Computed values

tetragonal WNb2Rh3 in P4/mmm by SevenNet-l3i5 (machine-learned potential) → volume 15.8 Å³ per atom
orthorhombic SrP6 in Fddd by r2SCAN meta-GGA → volume 21.1 Å³ per atom
hexagonal WH in P6_3/mmc, (0001) in-plane biaxial strain of -3% by r2SCAN meta-GGA → strain normal to the (0001) plane 2.331 %
cubic MgZrIrIn in F-43m, +3% [110] uniaxial strain by DFT (PBEsol) → lowest optical phonon at the zone centre (negative if imaginary) 119.1 cm⁻¹